Calculated properties

the aqueous equilibrium [RuO(OH)4] + C2H2O4 ⇌ [RuO2(C2O4)(H2O)] + 2 H2O, ligand, in any protonation state: oxalate by LC-ωPBE-D3(BJ)/SMD//B3LYP-D4 with no outer waters (remark: not checked against measurements, and ωB97M-V/SMD's mean absolute error on binding constants is 9.3 log units) => common logarithm of the reaction equilibrium constant at 25 °C 1.2